DFT-PBEsol run on MgMoO4 (space group Cmcm) finished: lowest optical phonon frequency at Γ (imaginary shown as negative) = 109.0 cm⁻¹
DFT-PBE run on In₂AlP₃ (space group P3m1, #156), +2% biaxial strain in the (11-20) plane finished: lowest optical phonon frequency at Γ (imaginary shown as negative) = 51.32 cm⁻¹
DFT-PBEsol run on SC16 GaAs (space group Pa3̄, #205) (remark: doubtful) finished: lowest optical phonon frequency at Γ (imaginary shown as negative) = 58.47 cm⁻¹
MACE-MPA-0 (machine-learned potential) run on GaSbP2 (space group P-4m2), at 1.5 GPa finished: lowest optical phonon frequency at Γ (imaginary shown as negative) = 40.40 cm⁻¹